First-principles data

At the transition-state theory with Eckart tunneling on PBE0-D3(BJ)//ωB97X-D3(BJ) level, the homogeneous gas reaction in which Rh(CH₂CHCH₂)(CO) oxidatively adds NH₃ to afford RhH(CH₂CHCH₂)(NH₂)(CO) (remark: the same calculation in ωB97M-V missed its lab check on rates; may be far slower at low pressure; the pair may be trapped as a complex) shows a decadic logarithm of the reaction rate constant in cm³ per molecule per second at 100 °C in the high-pressure limit of -17.7, a decadic logarithm of the reaction rate constant in cm³ per molecule per second at 200 °C in the high-pressure limit of -16.9, a decadic logarithm of the reaction rate constant in cm³ per molecule per second at 300 °C in the high-pressure limit of -16.3 and a decadic logarithm of the reaction rate constant in cm³ per molecule per second at 400 °C in the high-pressure limit of -15.9.
According to scalar-relativistic MP2, an isolated pair of neutral Ne and Ni atoms (lowest electronic state found, relative to the separate atoms) (remark: not checked against measurements) has a pair interaction energy at an interatomic distance of 1.6 Å of 2.334 eV, a pair interaction energy at an interatomic distance of 1.8 Å of 1.073 eV, a pair interaction energy at an interatomic distance of 2.2 Å of 0.304 eV, a pair interaction energy at an interatomic distance of 2.4 Å of 0.178 eV and a pair interaction energy at an interatomic distance of 2.6 Å of 0.103 eV.
At the optB88-vdW//rev-vdW-DF2 level, Al(CH₃CH(CH₂)CH₃)F₂* on Al-terminated γ-TiAl(110) (remark: the same calculation in rev-vdW-DF2 missed its lab check) shows an adsorption energy ΔE_ads (exothermic negative) of -2.10 eV and a reaction energy to form it from solid aluminum and gaseous CH₄, HF and H₂ of -2.52 eV.
According to PBEsol on HSE06 geometries, a vacancy of Zr in monoclinic ZrO2 in P21/c (charge -1, spin 1/2, about C1 symmetry, nucleus: Zr with 7 O at 2.06 to 2.28 Å, 5.8 Å from the atom with the most spin) (remark: the state is in doubt; the isotropic part lacks core polarization) has an anisotropic component (A∥ − A_iso)/2 of the ⁹¹Zr hyperfine tensor of -0.16 MHz.
At the PBEsol on r2SCAN+rVV10 geometries level, a rutile cell of 8 TiO₂ formula units in which hafnium replaces 4 of the titanium atoms (one quasi-random cell, stress-free, space group Cm, the ideal rutile cell's axes a ≤ b) (remark: this method missed its lab check) shows an optical dielectric constant ε_opt (E ∥ a) of 5.67, an electronic dielectric constant ε_∞ along b of 5.67 and an electronic (ion-clamped) permittivity along c of 6.59.
According to r2SCAN+rVV10, one CO molecule on free-standing graphene with a six-atom hole (one ring) whose 6 rim atoms are replaced by N (remark: r2SCAN+rVV10 missed its lab check on the few such cases measured) has an E_TS − E_sheet − E_gas for permeation of 0.177 eV, an E_ads (physisorption, negative = bound) of -0.210 eV and an E_a for membrane permeation (from the physisorbed state) of 0.39 eV.
According to PBE0-D3(BJ)//ωB97X-D3(BJ), gaseous RhF3⁻ (doublet, anion of: rhodium trifluoride) (remark: a ground state's spin is unsure) has an electronic energy difference E(quartet) − E(doublet) of 0.00 eV.
At the LAK on r2SCAN geometries level, an O atom (bonded to 2 Ga and 1 Zn; 3.38 Å from the defect) at an O vacancy holding one H (charge +1; as H on metal; the missing O was bonded to 1 Ga and 3 Zn; nearest metals Ga at 1.9 Å, Zn at 2.1 Å, Zn at 2.7 Å, Zn at 3.3 Å and Zn at 3.4 Å) in low-density amorphous InGaZnO₄ (5.53 g/cm³) (remark: such values missed their lab check; a learned potential made the glass) shows a C_Q(¹⁷O) of 4.98 MHz.
According to r2SCAN+rVV10, a 6-atom Pd cluster on bare W-terminated WC(0001) (lowest flat-lying form) has a shortest Pd-Pd internuclear distance in the cluster of 2.86 Å, a d_min to surface W of 2.59 Å, a Q_Bader of the cluster of -2.89 e, a total Hirshfeld spin moment of the cluster of 0.0 μ_B and an adhesion energy relative to the free cluster frozen in its supported geometry (positive = bound) of 21.42 eV.
According to r2SCAN on r2SCAN+rVV10 geometries, a C atom (bonded to 2 H, C and Al, and to Ru of the surface; C-C 1.53 Å, C-Al 2.20 Å, C-surface Ru 2.32 Å) of intact adsorbed AlEt3 on clean RuAl(110) surface (coverage 1.00 per nm²) has a Q_Bader of C (ground state) of -0.42 e, a Bader atomic charge q(C) in the core-hole final state, hole charge counted of -1.18 e and a change in adsorbate Bader electron population from the ground state to the core-hole state (overestimates electron transfer) of 0.63.
At the rev-vdW-DF2 level, Rh–acac bond cleavage on Rh(211) (Rh(acac)(CO)* → Rh(CO)* + acac*) (acac: acetylacetonate) (remark: this method puts whole depositions too far uphill) shows a ΔE_rxn (species adsorbed separately) of -0.15 eV.
According to r2SCAN+rVV10, the reaction Zn-O + H2O → Zn-OH + H-O of one molecule with one Zn-O bond in Zn₂SiO₄ (amorphous) (at one 1.93 Å bond picked for a low transition state, with the attacked Zn bonded to 4 O, and the leaving O to 1 Si and 2 Zn at angles of 107° and 117° to the bond) (remark: this method missed its lab check on reaction energies; a learned potential made the glass; other bonds change too; the search is unsure in glasses with a metal; the attacked bond doesn't fully break) has a Gibbs energy of reaction Δ_rG (25 °C, all partial pressures 1 bar) of -0.44 eV, a Gibbs energy of reaction Δ_rG (400 °C, all partial pressures 1 bar) of 0.19 eV and a Gibbs energy of reaction Δ_rG (900 °C, all partial pressures 1 bar) of 1.00 eV.
At the transition-state theory on optB88-vdW//r2SCAN+rVV10 level, CF3COOH adsorbed on methylated a-SiO₂ slab modeling SiOCH, bearing 2.8 Si-CH₃ groups and 1.4 OH groups per nm² (1.45 nm² cell, gas at 10 Pa) (remark: not checked against measurements; one patch of a glass that a learned potential made; the slab may have a lower form) shows a lg θ_eq for molecular adsorption at 250 °C, with no reactions considered of -5.6.
At the scalar-relativistic LDA level, a pair of neutral Ar and K atoms in vacuum (lowest electronic state found, head-on collision, by centre-of-mass energy) (remark: not checked against measurements) shows an apsis of the collision at 1 eV of 2.297 Å, an apsis of the collision at 3 eV of 2.019 Å, an apsis of the collision at 10 eV of 1.685 Å, an apsis of the collision at 30 eV of 1.348 Å, an apsis of the collision at 100 eV of 0.979 Å and an apsis of the collision at 300 eV of 0.720 Å.
According to r2SCAN with HSE06 band edges, interstitial Zn (Znᵢ) in cubic Sc₂O₃ (remark: a lower state may be missing; such peaks were too low in GaN) has a PL band maximum ħω_max for radiative capture of a VBM hole in charge state 0 of 3.09 eV.
According to DD-PBE0 on HSE06 geometries, a vacancy of Ge in diamond-cubic Ge in Fd-3m (at the measured lattice, charge -3, spin 1/2, about C1 symmetry, nucleus: Ge with 3 Ge at 2.49 to 2.53 Å, with the most spin) (remark: probably depends on the cell's size; sensitive to the k-mesh; the isotropic part lacks core polarization) has an isotropic component of the germanium-73 hyperfine tensor of -142 MHz and a ⁷³Ge axial hyperfine parameter b (defined by A∥ = a + 2b) of -5.66 MHz.